{"formula": "magnesium cobalt oxide (MgCo2O3)", "sg": "#12", "xc": "PBEsol", "DOS within ~0.4 eV of EF [states/eV per atom]": 0.831, "DOS spin polarization near EF [%]": -81.32, "largest on-site spin moment [μ_B]": 2.576}
{"formula": "Ge2 Pb1 Si1", "sg": "#38", "case": "ε_[100] = +1.6%, uniaxial", "xc": "r2SCAN", "longest Si–X distance (X = first-shell neighbor) [Å]": 2.694, "⟨ε⊥⟩ [%]": -0.393}
{"formula": "CCl3F3Ge", "sg": "C2/m", "xc": "vdW-DF-cx", "computed VBM–CBM gap [eV]": 4.74}
{"formula": "SrIrNi intermetallic", "sg": "#74", "case": "ε_[100] = +1.6%, uniaxial", "xc": "r2SCAN", "lattice parameter a [Å]": 5.331, "b lattice parameter [Å]": 5.343, "unit-cell edge length c [Å]": 7.525, "ρ_calc [g/cm3]": 10.49, "average nearest-neighbour interatomic distance [Å]": 2.814, "shortest Ni–X distance (X in the first shell) [Å]": 2.664}